With PET-OMat-S (machine-learned potential), we obtain for Ta₂NbWC₂ in No. 156 a Hill shear modulus of 115.4 GPa, an E_Hill of 298.9 GPa, an elastic stiffness coefficient c11 of 428.1 GPa, an elastic stiffness coefficient c12 of 132.1 GPa, an elastic stiffness coefficient c13 of 158.4 GPa and an elastic stiffness coefficient c33 of 435.8 GPa.
Calculations on Fe₅Sb₄ in No. 87 with PET-OMat-S (machine-learned potential) yield a Hill shear modulus of 26.78 GPa, an E_Hill of 70.92 GPa, an elastic stiffness coefficient c11 of 96.14 GPa, an elastic stiffness coefficient c12 of 68.39 GPa, an elastic stiffness coefficient c13 of 54.53 GPa and an elastic stiffness coefficient c33 of 72.58 GPa.
With DFT (LDA), we obtain for NbCl₃Br in No. 12 a Hill shear modulus of 14.66 GPa, an E_Hill of 38.35 GPa and a Poisson's ratio (Hill) of 0.308.
Calculations on Sn₃Se₃S in No. 11 with rVV10 yield a Hill shear modulus of 14.29 GPa, an E_Hill of 37.54 GPa and a Poisson's ratio (Hill) of 0.313.
Calculations on Ga2Al2NP3 in Cm with DFT-PBEsol yield a Hill shear modulus of 56.66 GPa, an E_Hill of 143.3 GPa, a Poisson's ratio (Hill) of 0.264, a Vickers hardness (empirical model) of 8.556 GPa and an aggregate compressional wave velocity VP of 7.026 km/s.
Calculations on Sn3Pb3O8 in Pm with SevenNet-0 (machine-learned potential) (remark: doubtful: it relaxed to a cell whose proportions differ from the given one's by over 8%) yield a Hill shear modulus of 19.97 GPa, an E_Hill of 52.25 GPa, a maximum zone-centre vibrational frequency of the computational cell of 485.4 1/cm, an energy relative to the composition-weighted average of Pb₃O₄ and Sn₃O₄ in their Pbam forms of 120.8 meV/atom, a Poisson's ratio (Hill) of 0.308 and an aggregate compressional wave velocity VP of 3.098 km/s.
Calculations on Sc₆TaO₁₂ in No. 148 with SevenNet-l3i5 (machine-learned potential) yield a Hill shear modulus of 53.95 GPa, an E_Hill of 143.9 GPa, an elastic stiffness coefficient c11 of 205.0 GPa, an elastic stiffness coefficient c12 of 114.4 GPa, an elastic stiffness coefficient c13 of 103.1 GPa and an elastic stiffness coefficient c33 of 252.2 GPa.
Calculations on ordered Cd₀.₆Zn₀.₄Se₀.₂Te₀.₈ in No. 160 with Stillinger-Weber (force field) yield a Hill shear modulus of 21.81 GPa, an E_Hill of 56.97 GPa, an elastic stiffness coefficient c11 of 83.83 GPa, an elastic stiffness coefficient c12 of 35.43 GPa, an elastic stiffness coefficient c13 of 30.86 GPa and an elastic stiffness coefficient c33 of 78.90 GPa.
With PET-OMat-S (machine-learned potential), we obtain for V2MoWO10 in P-4 a Hill shear modulus of 20.98 GPa, an E_Hill of 53.08 GPa, a maximum zone-centre vibrational frequency of the computational cell of 972.5 1/cm, an energy relative to the composition-weighted average of VMoO₅ and VWO₅ in their P4/n forms of 0.722 meV/atom, a Poisson's ratio (Hill) of 0.265 and an aggregate compressional wave velocity VP of 3.897 km/s.
Calculations on Mg₇Sn in No. 139 with MACE-MPA-0 (machine-learned potential) yield a Hill shear modulus of 15.73 GPa, an E_Hill of 41.58 GPa, an elastic stiffness coefficient c11 of 55.26 GPa, an elastic stiffness coefficient c12 of 30.43 GPa, an elastic stiffness coefficient c13 of 30.66 GPa and an elastic stiffness coefficient c33 of 56.45 GPa.
Calculations on ordered ReS₁.₅Se₀.₅ in No. 2 with MACE-MPA-0+D3(BJ) (machine-learned potential) yield a Hill shear modulus of 31.24 GPa, an E_Hill of 81.00 GPa and a Poisson's ratio (Hill) of 0.297.
Calculations on ordered Cd₀.₈Zn₀.₂S₀.₂Te₀.₄Se₀.₄ in No. 5 with Stillinger-Weber (force field) yield a Hill shear modulus of 27.56 GPa, an E_Hill of 70.47 GPa, a maximum zone-centre vibrational frequency of the computational cell of 362.9 1/cm, an energy relative to the composition-weighted average of Cd₄ZnSTe₄ and Cd₄ZnSSe₄ in their Imm2 forms of 10.41 meV/atom, a Poisson's ratio (Hill) of 0.278 and an aggregate compressional wave velocity VP of 3.999 km/s.
Calculations on ZrNi₆Si₄ in No. 187 with DFT-PBEsol yield a Hill shear modulus of 86.90 GPa, an E_Hill of 228.5 GPa, an elastic stiffness coefficient c11 of 307.2 GPa, an elastic stiffness coefficient c12 of 161.5 GPa, an elastic stiffness coefficient c13 of 146.8 GPa and an elastic stiffness coefficient c33 of 328.3 GPa.
With EAM (force field), we obtain for Ti2Ag5 in I4/mmm a Hill shear modulus of 29.51 GPa, an E_Hill of 80.48 GPa, an elastic stiffness coefficient c11 of 150.1 GPa, an elastic stiffness coefficient c12 of 55.08 GPa, an elastic stiffness coefficient c13 of 89.05 GPa and an elastic stiffness coefficient c33 of 119.8 GPa.
Calculations on Ti₃VZnAlC₂ in No. 8 with MACE-MPA-0 (machine-learned potential) yield a Hill shear modulus of 79.78 GPa, an E_Hill of 201.2 GPa, a maximum zone-centre vibrational frequency of the computational cell of 632.2 1/cm, an energy relative to the composition-weighted average of V₄ZnAlC₂ and Ti₄ZnAlC₂ in their P-6m2 forms of 3.688 meV/atom, a Poisson's ratio (Hill) of 0.261 and an aggregate compressional wave velocity VP of 7.164 km/s.
Calculations on Sr3AlO in Pm-3m with MACE-MPA-0 (machine-learned potential) yield a Hill shear modulus of 29.12 GPa, an E_Hill of 69.97 GPa, an elastic stiffness coefficient c11 of 65.57 GPa, an elastic stiffness coefficient c12 of 25.84 GPa, an elastic stiffness coefficient c44 of 37.62 GPa and a maximum zone-centre vibrational frequency of the computational cell of 207.6 1/cm.
With PET-MAD-S 1.6+D3(BJ) (machine-learned potential), we obtain for NaLiZnTe2 in P3m1 a Hill shear modulus of 18.24 GPa, an E_Hill of 45.50 GPa, a Poisson's ratio (Hill) of 0.247, an aggregate compressional wave velocity VP of 3.423 km/s, a transverse sound velocity vt of the polycrystalline aggregate of 1.984 km/s and a ΘD (elastic) of 223.8 K.
Calculations on RbLi2AcBi2 in C2/m with hybrid DFT (HSE06) yield a Hill shear modulus of 18.06 GPa, an E_Hill of 42.84 GPa, a Poisson's ratio (Hill) of 0.186, an aggregate compressional wave velocity VP of 2.764 km/s, a transverse sound velocity vt of the polycrystalline aggregate of 1.717 km/s and a ΘD (elastic) of 174.6 K.
With PET-OMat-S (machine-learned potential), we obtain for Sr₂AuN in No. 160 a Hill shear modulus of 23.14 GPa, an E_Hill of 58.76 GPa, an elastic stiffness coefficient c11 of 69.45 GPa, an elastic stiffness coefficient c12 of 27.79 GPa, an elastic stiffness coefficient c13 of 25.95 GPa and an elastic stiffness coefficient c33 of 85.22 GPa.
With PET-OMat-S (machine-learned potential), we obtain for Ti₂MoC₃ in No. 62 a Hill shear modulus of 181.9 GPa, an E_Hill of 446.3 GPa, a Poisson's ratio (Hill) of 0.227, an aggregate compressional wave velocity VP of 9.135 km/s, a transverse sound velocity vt of the polycrystalline aggregate of 5.432 km/s and a ΘD (elastic) of 825.1 K.
With PET-OMAD-S (machine-learned potential), we obtain for ordered Hg₀.₅Zn₀.₅S in No. 33 a Hill shear modulus of 23.07 GPa, an E_Hill of 62.09 GPa, a Poisson's ratio (Hill) of 0.346, an aggregate compressional wave velocity VP of 3.963 km/s, a transverse sound velocity vt of the polycrystalline aggregate of 1.923 km/s and a ΘD (elastic) of 229.7 K.
With DFT-PBEsol, we obtain for GaAl7P7As in Cm a Hill shear modulus of 45.62 GPa, an E_Hill of 116.0 GPa, a Poisson's ratio (Hill) of 0.272 and a Vickers hardness (empirical model) of 6.888 GPa.
With PET-OMat-S (machine-learned potential), we obtain for LaIr₂Al₂ in No. 129 a Hill shear modulus of 34.84 GPa, an E_Hill of 95.73 GPa, an elastic stiffness coefficient c11 of 179.8 GPa, an elastic stiffness coefficient c12 of 92.84 GPa, an elastic stiffness coefficient c13 of 103.0 GPa and an elastic stiffness coefficient c33 of 181.2 GPa.
Calculations on ordered Sn₂Ge₀.₅Si₀.₅C in No. 6 with PET-OMat-S (machine-learned potential) yield a Hill shear modulus of 16.36 GPa, an E_Hill of 43.82 GPa, a maximum zone-centre vibrational frequency of the computational cell of 1036 1/cm, a Poisson's ratio (Hill) of 0.339, an aggregate compressional wave velocity VP of 3.556 km/s and a transverse sound velocity vt of the polycrystalline aggregate of 1.753 km/s.